Simulation summary

pyrochlore indium digermanate, +2.4% uniaxial strain along [110] by revM06 => calculated E_gap 5.18 eV; vs experimental value: unstrained In2Ge2O7 (C2/m): band gap = 4.43 eV
rhombohedral MoCs3O3H3 in #146, -1% uniaxial strain along [1-100] by HSE06+BSE => lowest direct exciton binding energy 1.801 eV, lowest optically allowed excitonic transition energy 2.781 eV
MoIrNi in P21/m, -0.5% biaxial strain in the (001) plane by DFT (r2SCAN) => distance from Ni to its farthest first-shell neighbor 2.793 Å, (001) out-of-plane strain 0.496 %
monoclinic Pt2SnTiS8 in #10 by rVV10 => calculated E_gap 0.00 eV
monoclinic PtTiS3Se in #6 by RPA@r²SCAN => ΔHf -0.91 eV/atom
tetragonal Ni6FeZr in #123 by DFT (r2SCAN) => cell volume per atom 11.9 Å^3/atom
Ti5Al in Cmmm, +1.6% biaxial strain in the (001) plane by DFT (PBEsol) (remark: doubtful: the average over energy may be far from the value at the Fermi level itself, and can even change the other way) => DOS near EF (about ±0.2 eV) 1.276 states/eV per atom
monoclinic Y4Si5Ge in #12, +1% uniaxial strain along [001] by BEEF-vdW => DOS near EF (about ±0.2 eV) 0.289 states/eV per atom
tetragonal RhNb in #123 by TM => DOS near EF (about ±0.2 eV) 0.821 states/eV per atom, mean carrier speed at the Fermi energy 6.104 10⁵ m/s
rhombohedral lanthanum lutetium oxide in #167 by DFT (PBEsol) (remark: without LO-TO splitting) => maximum zone-center phonon frequency (no LO-TO splitting) 654 1/cm
rhombohedral GaLaBi2O6 in #146, on the lattice of Bi2LaAlO6 by DFT (PBEsol) => energy at which optical absorption first reaches 10 per micrometre 3.045 eV, R(589 nm) 22.10 %, refractive index at 589 nm 2.775, extinction coefficient at 589 nm 0.000, refractive index at 193 nm 1.899, extinction coefficient at 193 nm 1.691
YbFCl in P4/nmm, at 6 GPa by Hartree-Fock => R(589 nm) 4.632 %, refractive index at 589 nm 1.548, extinction coefficient at 589 nm 0.000, refractive index at 193 nm 1.588, extinction coefficient at 193 nm 0.000